Simulation summary

Compound  System  Theory  Remark  Infrared intensity (per cell, field normal to the surface) [km/mol]
Ru(0001), with a quarter layer of O in hcp hollows (2×2)  band of the C-C stretch of CH bonded to two C and Ru (mixed with the bend of CH bonded to two C and Ru; skeletal bend at Ru bonded to two C and 9 Ru; the 4th highest in wavenumber of 4 such; one mode per cell) at the reacting site after the step RuCp2 → Ru(C5H5)* + C5H5*, 1.0 nm² cell  rev-vdW-DF2  not checked against measurements; another conformer than in r2SCAN+rVV10; the product may have lower forms  0.2